DFT results

crystal; space group; functional; remark; result
Tm2Te5O13; P-1, No. 2; r2SCAN+rVV10; -; "K/μ 1.46; compressional wave velocity 3.84 km s⁻¹; S-wave velocity VS 2.30 km s⁻¹; Debye-averaged speed of sound 2.54 km s⁻¹; Debye temperature (ΘD) 309 K; minimum phonon thermal conductivity 0.78 W/m·K"
Al2Se2S; Imm2, No. 44; r2SCAN+rVV10; -; effective mass of electrons 0.39 m_e
BaCuScTe3; Cmcm, No. 63; r2SCAN+rVV10; -; "calculated smallest direct band-gap energy Eg,dir 0.75 eV; calculated Eg^SOC 0.22 eV"
TiCrSb; Pnma, No. 62; DFT-r2SCAN; -; "largest sphere-integrated spin magnetic moment 3.19 Bohr magnetons; energy of the lowest competing magnetic order relative to the lowest altermagnetic order -239 meV per magnetic atom"
Ag3ZnIn2; C2/c, No. 15; DFT-r2SCAN; metallic, and in good metals electrons carry most of the heat; "K/μ 3.17; compressional wave velocity 3.47 km s⁻¹; S-wave velocity VS 1.63 km s⁻¹; Debye-averaged speed of sound 1.84 km s⁻¹; Debye temperature (ΘD) 205 K; minimum phonon thermal conductivity 0.53 W/m·K"
Sr4Pd2Ga3; C2/m, No. 12; DFT-r2SCAN; -; "Pd 4d orbital occupancy per atom 9.4; EF-referenced center of mass of the occupied Pd 4d partial DOS -3.34 eV; Ga 4s orbital occupancy per atom 1.5; EF-referenced center of mass of the occupied Ga 4s partial DOS -6.05 eV; Ga 4p orbital occupancy per atom 2.7; EF-referenced center of mass of the occupied Ga 4p partial DOS -2.04 eV"
Y3Ru2Cu; P4/mmm, No. 123; DFT-r2SCAN; -; "absorptive part of the interband relative permittivity at 3 eV 9.0; absorptive part of the interband relative permittivity at 5 eV 9.7"
Pt6AuZn5; Immm; DFT-r2SCAN; -; maximum ρλ over the transport axes 15.7 ×10⁻¹⁶ Ω m²